Calculated properties

compound; space group; theory; mean spins with what they induce (Mn) [μB]
In3MnK3Br8; R-3m; r2SCAN+U+rVV10; 5